{"formula": "AgSnBi", "sg": "R-3m", "case": "(10-11) surface, 11.5 Å film", "xc": "GGA-PBEsol", "density of states within about 0.2 eV of the Fermi level [states/eV per atom]": 0.405}
{"formula": "TaAl (10-10)", "sg": "#194", "case": "12.6 Å thick film", "xc": "r2SCAN meta-GGA", "density of states within about 0.2 eV of the Fermi level [states/eV per atom]": 0.516}
{"formula": "Ru2PtAl3", "case": "(101) surface slab, around 11 Å thick, {310} surface in the parent cubic setting, substitutional Cu on the outermost Al sites", "xc": "GGA-PBEsol", "density of states within about 0.2 eV of the Fermi level [states/eV per atom]": 0.709}
{"formula": "Sc3P2 (010)", "sg": "#62", "case": "3.7 Å thick film", "xc": "WC", "density of states within about 0.2 eV of the Fermi level [states/eV per atom]": 1.710}
{"formula": "Rh6CoPt2", "case": "(100) surface slab, ~11 Å thick, indexed on the ordered crystal's axes", "xc": "HSE06 hybrid DFT", "density of states within about 0.2 eV of the Fermi level [states/eV per atom]": 0.591, "spin polarisation near the Fermi level [%]": -15.16, "largest spin moment on one atom [μB]": 2.509}
{"formula": "LaAg2Zn (11-20)", "sg": "#166", "case": "9.1 Å thick film", "xc": "HSE06 hybrid DFT", "density of states within about 0.2 eV of the Fermi level [states/eV per atom]": 0.632}
{"formula": "Mg3Y3AuCu2", "sg": "#189", "xc": "DFT-LDA", "density of states within about 0.2 eV of the Fermi level [states/eV per atom]": 0.900}
{"formula": "AuCu2Zn", "case": "(100) surface slab, approximately 8 Å thick, with Pd on the outermost Au sites", "xc": "SG4", "remark": "doubtful", "density of states within about 0.2 eV of the Fermi level [states/eV per atom]": 0.400}
{"formula": "TaNi4Ga (100)", "sg": "#12", "case": "8.5 Å thick film", "xc": "HSE06 hybrid DFT", "density of states within about 0.2 eV of the Fermi level [states/eV per atom]": 0.377}
{"formula": "V2Mo3Cr4", "sg": "P-3m1", "case": "(10-10) surface, 3.6 Å film", "xc": "r2SCAN+rVV10", "density of states within about 0.2 eV of the Fermi level [states/eV per atom]": 1.075}
{"formula": "Ti2GaC MAX phase", "sg": "P63/mmc", "xc": "r2SCAN meta-GGA", "density of states within about 0.2 eV of the Fermi level [states/eV per atom]": 0.331}
{"formula": "WPt5Cu4", "sg": "P4/mmm", "case": "(101) surface, 10.9 Å film", "xc": "BEEF-vdW", "density of states within about 0.2 eV of the Fermi level [states/eV per atom]": 0.761}
{"formula": "Sc4SbTe3 (100)", "sg": "#139", "case": "11.6 Å thick film", "xc": "r2SCAN meta-GGA", "density of states within about 0.2 eV of the Fermi level [states/eV per atom]": 0.664}
{"formula": "MgY2Se3", "sg": "#139", "xc": "DFT-LDA", "density of states within about 0.2 eV of the Fermi level [states/eV per atom]": 0.322}
{"formula": "vanadium aluminum carbide (11-20)", "sg": "#160", "case": "5.8 Å thick film", "xc": "GGA-PBEsol", "density of states within about 0.2 eV of the Fermi level [states/eV per atom]": 0.589}
{"formula": "BaPt2GeBi (010)", "sg": "#11", "case": "9.3 Å thick film", "xc": "rMS-RPBEl", "density of states within about 0.2 eV of the Fermi level [states/eV per atom]": 0.492}
{"formula": "Pt3Al2 (0001)", "sg": "#194", "case": "13.0 Å thick film", "xc": "r2SCAN+SOC", "density of states within about 0.2 eV of the Fermi level [states/eV per atom]": 0.349}
{"formula": "W2PtPd3 (110)", "sg": "#25", "case": "9.0 Å thick film", "xc": "HSE06 hybrid DFT", "density of states within about 0.2 eV of the Fermi level [states/eV per atom]": 0.412}
{"formula": "Cu6InSn (11-20)", "sg": "#187", "case": "10.9 Å thick film", "xc": "r2SCAN meta-GGA", "density of states within about 0.2 eV of the Fermi level [states/eV per atom]": 0.355}
{"formula": "SrCoGe2 (11-20)", "sg": "#166", "case": "6.0 Å thick film", "xc": "r2SCAN meta-GGA", "remark": "doubtful: the cell isn't fully relaxed", "density of states within about 0.2 eV of the Fermi level [states/eV per atom]": 0.308, "spin polarisation near the Fermi level [%]": 10.44, "largest spin moment on one atom [μB]": 1.803}
{"formula": "Y6BiSe5 (010)", "sg": "#12", "case": "12.3 Å thick film", "xc": "DFT-LDA", "density of states within about 0.2 eV of the Fermi level [states/eV per atom]": 0.494}
{"formula": "Hf2CBi (11-20)", "sg": "#194", "case": "8.5 Å thick film", "xc": "HSE12s", "remark": "doubtful", "density of states within about 0.2 eV of the Fermi level [states/eV per atom]": 0.376}
{"formula": "RhGe", "sg": "Pnma", "case": "(001) surface, 6.5 Å film", "xc": "GGA-PBEsol", "density of states within about 0.2 eV of the Fermi level [states/eV per atom]": 0.522}
{"formula": "Sc2PdCu", "sg": "#123", "xc": "r2SCAN meta-GGA", "density of states within about 0.2 eV of the Fermi level [states/eV per atom]": 0.646, "mean Fermi velocity [10⁵ m/s]": 5.412}
{"formula": "Hf2IrPd", "case": "(001) film, about 9 Å thick (on the ordered crystal's own axes), with Co for the outermost Ir", "xc": "HISS", "density of states within about 0.2 eV of the Fermi level [states/eV per atom]": 0.561}
{"formula": "Ti2NbC (110)", "sg": "#12", "case": "10.3 Å thick film", "xc": "r2SCAN meta-GGA", "density of states within about 0.2 eV of the Fermi level [states/eV per atom]": 0.913}
{"formula": "Sr2In3 (100)", "sg": "#43", "case": "8.5 Å thick film", "xc": "HSE06 hybrid DFT", "density of states within about 0.2 eV of the Fermi level [states/eV per atom]": 0.566}
{"formula": "AuSn2Sb", "sg": "#166", "xc": "r2SCAN meta-GGA", "density of states within about 0.2 eV of the Fermi level [states/eV per atom]": 0.388, "mean Fermi velocity [10⁵ m/s]": 10.46}
{"formula": "Zr3Ti2TaN6", "sg": "C2/m", "case": "(010) surface, 9.4 Å film", "xc": "r2SCAN meta-GGA", "density of states within about 0.2 eV of the Fermi level [states/eV per atom]": 0.412}
{"formula": "cobalt monosilicide (100)", "sg": "#14", "case": "7.6 Å thick film", "xc": "DFT-LDA", "density of states within about 0.2 eV of the Fermi level [states/eV per atom]": 0.481}
{"formula": "Ba5Ga2Bi5 (110)", "sg": "#12", "case": "13.4 Å thick film", "xc": "HSE06 hybrid DFT", "density of states within about 0.2 eV of the Fermi level [states/eV per atom]": 0.292}
{"formula": "CaIrGa3 (100)", "sg": "#107", "case": "8.4 Å thick film", "xc": "HSE06 hybrid DFT", "density of states within about 0.2 eV of the Fermi level [states/eV per atom]": 0.435}